First-principles data

1. Cs1 H1 S1 [R3m, rhombohedral]: DFT-r2SCAN average electronic part of the relative permittivity 2.691, mean long-wavelength refractive index 1.641, optical birefringence (extraordinary minus ordinary) -0.081
2. Ag1 La2 Rh2 [P2/m, monoclinic], biaxial ε_∥ = +1.2%, (001) plane: r²SCAN+SOC density of states within about 0.2 eV of the Fermi energy 0.552 states/eV per atom
3. Br2 F2 Pt1 [Cmmm, orthorhombic]: HSE12 calculated band-gap energy 1.70 eV
4. AgAlSeS [I212121]: DFT-r2SCAN volume 22.8 Å³/atom
5. YRhCuSi2 [I-4m2]: DFT-PBEsol ΔH_f -0.87 eV atom⁻¹
6. Heusler NbRu2Al, biaxial ε_∥ = +0.5%, (001) plane: DFT-r2SCAN density of states within about 0.2 eV of the Fermi energy 0.044 states/eV per atom, strain-induced change in total energy 1.098 meV per atom, average in-plane stress (tensile positive) 2.408 GPa
7. Br2 O2 Sr2 Zn1 [C2/m, monoclinic], biaxial ε_∥ = +1%, (100) plane: DFT-r2SCAN a-axis length 11.45 angstrom, unit cell dimension b 4.056 angstrom, c-axis length 7.942 angstrom, D_calc 4.609 g/cm^3, average nearest-neighbour interatomic distance 2.374 angstrom, d_min(O–first shell) 1.789 angstrom
8. Al1 P1 S4 [I-4, tetragonal]: rSCAN ΔH_f -0.71 eV atom⁻¹
9. Bi1 Br2 Ca4 P1 [P2/m, monoclinic]: MS-B86bl calculated band-gap energy 1.13 eV
10. Al3 Fe4 Ga1 Ge4 [I4mm, tetragonal]: DFT-PBEsol bulk modulus 143 GPa
11. Hf1 Pt1 [P21/m, monoclinic]: DFT-r2SCAN density of states within about 0.2 eV of the Fermi energy 0.436 states/eV per atom, average Fermi velocity 4.319 10⁵ m/s, Drude plasma energy ħω_p averaged over directions 4.072 eV, direction-averaged ρλ 17.19 10⁻¹⁶ Ω m²
12. Ca2LaAl9 [R-3m]: PET-OMat-S (machine-learned potential) (remark: without LO-TO splitting) ω_max(Γ) 361 cm^-1
13. Ag1 Cu1 Hf1 Ti1 [P4mm, tetragonal]: mBEEF ΔH_f -0.13 eV atom⁻¹
14. Rh2FeAl [P4/mmm]: AM05 magnetic moment per atom 1.05 μB/atom
15. Cd1 Hg2 S5 Zn2 [R3m, rhombohedral]: DFT-r2SCAN (remark: without LO-TO splitting) ω_max(Γ) 332 cm^-1
16. Sb2 Sc1 V2 Zr1 [I4mm, tetragonal]: DFT-r2SCAN (remark: without LO-TO splitting) ω_max(Γ) 286 cm^-1
17. Na2PtO2 [P-3m1], on the lattice of Na2NiO2: DFT-r2SCAN minimum optical phonon frequency ω_min at the Γ point (imaginary modes negative) -377.7 cm^-1
18. Al3 Ga1 [Pm-3m, cubic]: optPBE-vdW minimum optical phonon frequency ω_min at the Γ point (imaginary modes negative) 100.5 cm^-1
19. C2 Cu1 Ge1 Hf4 [P-6m2, hexagonal]: v2-sregTM (remark: doubtful: the average over energy may be far from the value at the Fermi level itself, and can even change the other way) density of states within about 0.2 eV of the Fermi energy 0.476 states/eV per atom
20. MgCd4Se5 [I-4m2]: DFT-HSE06 calculated smallest direct gap 1.847 eV
21. Ca1 F6 Rb2 Zn1 [Fm-3m, cubic]: DFT-PBEsol total (electronic + ionic) dielectric constant 9.3
22. Li1 S2 Y1 [I41/amd, tetragonal], biaxial ε_∥ = -0.8%, (001) plane: mBEEF strain-induced change in total energy 1.397 meV per atom, average in-plane stress (tensile positive) -1.303 GPa
23. Se1 Te3 Zn4 [R3m, rhombohedral]: DFT (LDA) volume 25.9 Å³/atom
24. Nb1 Sc2 Se8 Ta1 [C2, monoclinic]: DFT-r2SCAN Sc-site bond length averaged over the 8 nearest neighbours 2.859 angstrom
25. CaOBr [C2/m]: ωB97X calculated smallest direct gap 10.16 eV
26. Pb1 Y1 Zr1 [P4/nmm, tetragonal]: DFT-PBEsol (remark: without LO-TO splitting) ω_max(Γ) 205 cm^-1
27. BaAlGaB2O7 [R3], +2.4% uniaxial strain along [11-20], other dimensions held: DFT-PBEsol (remark: without LO-TO splitting) ω_max(Γ) 1263 cm^-1
28. Au1 C1 Nb2 [R3m, rhombohedral]: PET-OMAD-S (machine-learned potential) minimum optical phonon frequency ω_min at the Γ point (imaginary modes negative) 88.74 cm^-1
29. Rb2BeO2 [I4/mmm]: DFT-PBEsol ΔH_f -1.73 eV atom⁻¹
30. As1 Ba2 Lu1 O6 [Fm-3m, cubic]: DFT-HSE06 calculated smallest direct gap 4.984 eV
31. Ag1 Rh2 Zr1 [P4/mmm, tetragonal]: DFT-r2SCAN D_calc 10.53 g/cm^3, average nearest-neighbour interatomic distance 2.787 angstrom, a-axis length 4.128 angstrom, c-axis length 3.746 angstrom, Ag-site bond length averaged over the 12 nearest neighbours 2.831 angstrom
32. Cu [Fm-3m], -2% uniaxial strain along [001]: HISS density of states within about 0.2 eV of the Fermi energy 0.208 states/eV per atom, average Fermi velocity 15.57 10⁵ m/s